Computed values

Within rev-vdW-DF2, the band of the O-H stretch of hydrogen-bonded OH bonded to two Ga (the highest in wavenumber of 4 such; 2 modes per cell) on hydroxylated β-Ga2O3(010) bearing 5.8 terminal OH and 5.8 μ-OH per nm² (1.4 nm² supercell) (remark: such values missed their lab check in r2SCAN+rVV10) is found to have an intensity-weighted band center in the harmonic approximation of 3350 cm^-1.
Within r²SCAN, the (H_i + Si_Zr) complex in monoclinic zirconium dioxide in P21/c, #14 (charge -1, C1 symmetry, local vibrational mode: the 6th highest of 6, mainly a stretch of O-Si) (remark: its lab check passed, but had no case like this; may lie within the host's longitudinal optical band) is found to have a harmonic vibrational frequency of 848 cm^-1, an ω_harm (defect ²⁸Si → ³⁰Si) of 840 cm^-1 and a ¹⁸O-labelled mode wavenumber in the harmonic approximation (label replacing one ¹⁶O at 1.66 Å from the Si of the defect) of 822 cm^-1.
Within HSE06 at r²SCAN's lattice, N on O's site next to Y on Hf's site in monoclinic HfO2 in P21/c (charge +4, at a 3-fold site of O, C1 symmetry, local vibrational mode: the 2nd highest of 3, mainly a stretch of O-N) (remark: its lab check passed, but had no case like this) is found to have a harmonic vibrational frequency of 1325 cm^-1.
The band of the antisymmetric deformation of SiH3 bonded to Si (mixed with the scissor of SiH2 bonded to two Si; 3 modes per cell) at the reacting site after the step Si2H6(g) → Si2H5* + H* (at the two atoms of one dimer (bare Si and bare Si)) on clean Si0.25Ge0.75(001)-2×1 (2.5 nm² supercell) was studied in GGA-PBEsol (remark: the product may have lower forms), where its intensity-weighted band center in the harmonic approximation equals 862 cm^-1.
Within GGA-PBEsol, the band of the rock of CH3 bonded to N (mixed with the rock of CH3 bonded to C; the 2nd highest in wavenumber of 3 such; 5 modes per cell) at the reacting site after the step N-H* + Hf(NEtMe)4 → N-Hf(NEtMe)3* + HNEtMe on AlN(10-10) with all Al on-top sites singly occupied by NH2 and all N on-top sites by H (0.9 nm² supercell) (remark: the product may have lower forms) is found to have an intensity-weighted band center in the harmonic approximation of 1110 cm^-1.
The band of the rock of CH3 bonded to Si (mixed with the antisymmetric Si-C stretch of CH3 bonded to Si; the 2nd highest in wavenumber of 3 such; 2 modes per cell) at the reacting site after the step SiMe3Cl → SiMe3* + Cl* on clean p(2×2)-reconstructed Si(100) surface with asymmetric dimers (1.2 nm² supercell) was studied in rev-vdW-DF2 (remark: the product may have lower forms), where its intensity-weighted band center in the harmonic approximation equals 726 cm^-1.
Within rev-vdW-DF2, the band of the rock of CH3 bonded to Ga (3 modes per cell) at the reacting site after the step O-H* + GaMe3 → O-GaMe2* + CH4 on α-cristobalite SiO2(101) surface with 4.9 single silanol groups per nm² (1.6 nm² supercell) (remark: such values missed their lab check in r2SCAN+rVV10; the product may have lower forms) is found to have an intensity-weighted band center in the harmonic approximation of 738 cm^-1.
gaseous PHBr⁺ (singlet, cation of: bromohydridophosphorus) was studied in ωB97X-D3(BJ), where its harmonic wavenumber of normal mode 1 of 3 in order of increasing frequency equals 548 cm^-1, its harmonic wavenumber of normal mode 2 of 3 in order of increasing frequency equals 916 cm^-1 and its harmonic wavenumber of normal mode 3 of 3 in order of increasing frequency equals 2426 cm^-1.
The band of the Hf-O stretch of O bonded to C and Hf (one mode per cell) at the reacting site after the step O-H* + Hf(MeCp)2Me(OMe) → O-Hf(MeCp)2(OMe)* + CH4 on hydroxylated α-Al2O3(0001) with a bridging OH density of 15.3 nm⁻² (1.4 nm² supercell) was studied in GGA-PBEsol (remark: such values missed their lab check in r2SCAN+rVV10; the product may have lower forms; less sure, as it couples to atoms that were held), where its harmonic frequency equals 407 cm^-1.
Within HSE06 at r²SCAN's lattice, the (H_i + P_N) complex in GaN (gallium(III) nitride) (charge +1, Cs symmetry, local vibrational mode: the 2nd highest of 6 found about its light atoms, a bend or wag of H across its bond to N) (remark: the structure may be metastable in r2SCAN) is found to have a harmonic vibrational frequency of 1128 cm^-1.
The (H_i + H_i) complex in MgO (magnesia) (charge 0, C3v symmetry, local vibrational mode: the highest of 4, mainly a stretch of H-H) was studied in PBEsol at r²SCAN's lattice (remark: the structure may be metastable in r2SCAN; the structure changed as it relaxed; rough, as the stretch pulls hard on its neighbours), where its vibrational wavenumber in the harmonic approximation using a cell with 78 sites and a single k point equals 2761 cm^-1.
Within PBEsol at r²SCAN's lattice, a vacancy of O next to interstitial H in HfZrO4 in Pc (polar orthorhombic phase, Hf and Zr in alternate (001) planes, charge -2, at a 3-fold site of O, C1 symmetry, local vibrational mode: the highest of 2) is found to have a harmonic vibrational frequency of 1506 cm^-1.
Within ωB97X-D3(BJ), gaseous SiHClBr⁺ (singlet, cation of: bromochlorosilyl radical) is found to have a harmonic wavenumber of normal mode 1 of 6 in order of increasing frequency of 173 cm^-1, a harmonic wavenumber of normal mode 2 of 6 in order of increasing frequency of 500 cm^-1, a harmonic wavenumber of normal mode 3 of 6 in order of increasing frequency of 524 cm^-1, a harmonic wavenumber of normal mode 4 of 6 in order of increasing frequency of 707 cm^-1, a harmonic wavenumber of normal mode 5 of 6 in order of increasing frequency of 813 cm^-1 and a harmonic wavenumber of normal mode 6 of 6 in order of increasing frequency of 2361 cm^-1.
The (N_i + H_i) complex in 4H-silicon carbide (4H polytype, charge 0, Cs symmetry, local vibrational mode: the 3rd highest of 8, mainly a stretch of C-N) was studied in PBEsol at r²SCAN's lattice, where its harmonic vibrational frequency equals 1284 cm^-1.
The band of the antisymmetric C-H stretch of CH3 bonded to C (2 modes per cell) at the reacting site after the step N-H* + Si(nPr)Cl3 → N-Si(nPr)Cl2* + HCl on (0001) surface of β-Si3N4 bearing 6.0 NH2 and 6.0 NH per square nanometer (1.5 nm² supercell) was studied in rev-vdW-DF2 (remark: such values missed their lab check in r2SCAN+rVV10; the product may have lower forms), where its intensity-weighted band center in the harmonic approximation equals 2996 cm^-1.
Within GGA-PBEsol, the band of the bend of OH bonded to Si (mixed with the rock of NH2 bonded to Si; the 3rd highest in wavenumber of 3 such; one mode per cell) on amorphous Si2N2O with 1.7 NH2/nm², 3.4 OH/nm² and 3.4 NH/nm² (1.2 nm² supercell) (remark: such values missed their lab check in r2SCAN+rVV10; one small patch, and a learned potential made the glass) is found to have a harmonic frequency of 829 cm^-1.